First-principles data

Crystal & Symmetry & Case & Theory & Remark & Result & experiment \\
\hline
Sr$_{2}$OsGaO$_{6}$ & No. 225 & - & r2SCAN & not the ground state & lattice constant a 7.829 Å; density 7.352 g/cm³; mean distance to the nearest neighbour 2.118 Å & - \\
CaF$_{2}$ (calcium fluoride) & No. 225 & - & PBEsol & - & static permittivity 8.0 & static permittivity = 6.8 (fluorite, 298 K, colourless) \\
Cs2TaNbO6 & Pmm2 & - & HSE06@PBE & - & calculated smallest direct gap 4.219 eV & - \\
ordered PbHf$_{0.5}$Ti$_{0.5}$O$_{3}$ & No. 225 & (001)-plane biaxial strain: -1.5% & PBEsol & - & calculated smallest direct gap 2.363 eV & - \\
NbMoCSi & No. 160 & (11$\bar{2}$0)-plane biaxial strain: -3.6% & r2SCAN & - & strain normal to the (11-20) plane 4.856 % & - \\
Fe$_{2}$CoNi$_{2}$ & No. 107 & - & r2SCAN & - & net moment 1.87 μB/atom & - \\
AgInCuSn & No. 6 & -2% strain applied along the [001] axis & PBEsol & - & density of states within about 0.2 eV of the Fermi level 0.346 states/eV per atom; energy relative to the unstrained cell 1.273 meV/atom; uniaxial stress, positive in tension -0.862 GPa & - \\
Nb$_{2}$Ru$_{4}$CuAl$_{3}$ & No. 38 & (010)-plane biaxial strain: -1.6% & r2SCAN & - & longest distance from Ru to its first shell of neighbours 3.117 Å; strain normal to the (010) plane 1.424 % & - \\
Nb2Pb4C3Ge3 & P3m1 & - & SCAN & - & density of states within about 0.4 eV of the Fermi level 0.407 states/eV per atom & - \\
Al$_{4}$NPSb$_{2}$ & No. 160 & - & revTPSS & - & density of states within about 0.2 eV of the Fermi level 0.130 states/eV per atom & - \\
AuAg$_{2}$Sn & No. 40 & - & TPSS & - & calculated band gap 0.00 eV & - \\
ScGaP$_{2}$ & No. 156 & - & PW91 & - & calculated smallest direct gap 1.356 eV & - \\